## single N-for-O substitution in a low-density model of amorphous InGaZnO4 at 4.75 g/cm³
HISS results
remark: a learned potential made the glass; not checked against measurements, and a related check on crystals missed
SD of the (+1/-1) CTL over sites: 0.21 eV
SD over sites of the (+1/-1) CTL above the VBM: 0.30 eV

## acetylacetone (enol) adsorbed on bare Si(100), with buckled dimers (p(2×2)), undissociated, 0.85 molecules/nm²
r2SCAN+rVV10 results
remark: at best metastable, as a reacted form is lower in r2SCAN+rVV10
Bader net charge on the adsorbed molecule or its fragments: -1.43 e
change in vacuum level on adsorption: -0.44 eV

## SiBr4 + SiCl3 → SiBr3 + SiBrCl3 (abstraction, gas phase)
PBE0-D3(BJ)//ωB97X-D3(BJ) results
remark: the same calculation in ωB97M-V missed its lab check on activation energies
enthalpy of the doublet transition state relative to the separated reactants at 298 K: 17.3 kJ/mol

## bare ruthenium(0001), reaction Ta(NMe2)5 → C10H29N5Ta* + H* (by C-H scission; Ta(NMe2)5 = pentakis(dimethylamido)tantalum) at a full inhibitor layer of acetylacetone (enol) (bound by Hacac → C5H7O2* + ½ H2; 2.5 per nm²), 1.57 nm² surface unit cell, gas-phase pressure of 10 Pa
transition-state theory on r2SCAN+rVV10 results
remark: not checked against measurements; with estimated vibrations
log10 of the prefactor of the reaction from the adsorbed state in s⁻¹ at 250 °C: 9.6
log10 k_fwd (k_fwd in s⁻¹, adsorbed reactant) at 250 °C: -0.2

## wurtzite AlN in P63mc, B on N's site, in the growth that favours it most, with chemical potentials relative to the elements of -0.09 eV for B and -3.26 eV for N
r2SCAN with HSE06 band edges results
remark: an unsure finite-size correction; not checked against measurements
formation energy E_f of the defect with charge +4 for a Fermi level at the top of the valence band: -1.78 eV
formation energy E_f of the defect with charge +3 for a Fermi level at the top of the valence band: -0.61 eV

## the gas-phase dissociative electron attachment e⁻ + SiCl(OH)3 → SiCl(OH)2⁻ + OH
ωB97M-V//ωB97X-D3(BJ) results
remark: not checked against measurements
thermodynamic threshold energy at 0 K: 3.64 eV

## a-SiO2 slab with 4.1 surface OH per nm², reaction O-H* + InMe3 → O-InMe2* + CH4 (InMe3 = trimethylindium) at a full inhibitor layer of (dimethylamino)trimethylsilane (bound by SiMe3(NMe2) + H* → SiC3H9* + C2H7N; 2.8 per nm²), less one molecule per cell,, 1.45 nm² surface unit cell, gas-phase pressure of 10 Pa
transition-state theory on ωB97M-V//r2SCAN+rVV10 results
remark: not checked against measurements; one patch of a glass that a learned potential made; the slab has a lower form; with estimated vibrations
Ea(from adsorbed state, 250 °C) in the Arrhenius rate law: 0.80 eV
log10 k_fwd (k_fwd in s⁻¹, adsorbed reactant) at 250 °C: 5.4
log10 of the rate constant of the reverse reaction in s⁻¹ at 250 °C: -7.0
kB T² d ln k_des/dT for the gaseous product at 250 °C: 0.12 eV
log10 k_des (k_des in s⁻¹) for the gaseous product at 250 °C: 12.0
log10 of the reaction probability per surface collision at 250 °C: -6.8

## amorphous Si3N4 with 4.3 NH2 and 4.3 NH per nm², reaction N-H* + MoO2Cl2 → N-MoO2Cl* + HCl at a full inhibitor layer of butyltrihydroxysilane (bound by Si(nBu)(OH)3 + NH2* → SiC4H11O3* + NH3; 3.4 per nm²), less one molecule per cell,, 1.16 nm² cell
ωB97M-V//r2SCAN+rVV10 results
remark: not checked against measurements; its edge-sharing tetrahedra may be unusually reactive; one patch of a glass that a learned potential made; the reference layer relaxed to a lower form; the separated products may be too high; the slab has a lower form
reaction energy including product desorption, relative to the separated reactants: -0.01 eV